hexagonal PbCoSiO4 in P63 by r²SCAN+U => density 5.83 g/cm³, energy above competing phases 9 meV/atom
tetragonal ZnHfN2 in P-4m2, temperature: 300 by Boltzmann equation in PET-MAD, on a structure that the potential relaxed and DFT didn't => share of the lattice thermal conductivity that is tunnelling between modes at 300 K by the Boltzmann equation in a learned potential 0.15 %, share of the heat-carrying phonons' scattering that is by four-phonon collisions at 300 K by the Boltzmann equation in a learned potential 6.3 %, free path beyond which half of the heat is carried at 300 K by the Boltzmann equation in a learned potential 93.6 nm, lattice thermal conductivity along a at 300 K by the Boltzmann equation in a learned potential 48.67 W/(m K), lattice thermal conductivity along b at 300 K by the Boltzmann equation in a learned potential 48.67 W/(m K), lattice thermal conductivity along c at 300 K by the Boltzmann equation in a learned potential 29.09 W/(m K)
SrCu6O4 in Pban by r²SCANh => net moment 0.00 μB per atom
orthorhombic InSiAs in Imm2 by HSE06 hybrid DFT => calculated band gap 1.17 eV
cubic Ag3Sn3Ge2P6(111) slab in I-43m by r²SCAN+rVV10 (remark: may be polar) => surface energy 0.92 J/m²
RbIrO2 in P63/mmc, temperature: 300 by Boltzmann equation in PET-MAD, on a structure that the potential relaxed and DFT didn't => share of the lattice thermal conductivity that is tunnelling between modes at 300 K by the Boltzmann equation in a learned potential 0.35 %, share of the heat-carrying phonons' scattering that is by four-phonon collisions at 300 K by the Boltzmann equation in a learned potential 14.8 %, free path beyond which half of the heat is carried at 300 K by the Boltzmann equation in a learned potential 81.2 nm, lattice thermal conductivity along a at 300 K by the Boltzmann equation in a learned potential 62.63 W/(m K), lattice thermal conductivity along b at 300 K by the Boltzmann equation in a learned potential 62.63 W/(m K), lattice thermal conductivity along c at 300 K by the Boltzmann equation in a learned potential 8.60 W/(m K)
monoclinic Ag2BiInS4 in P2/c by r2SCAN meta-GGA => net moment 0.00 μB per atom
monoclinic wolframite scandium orthoniobate by r2SCAN meta-GGA => electronic permittivity by r2SCAN 4.98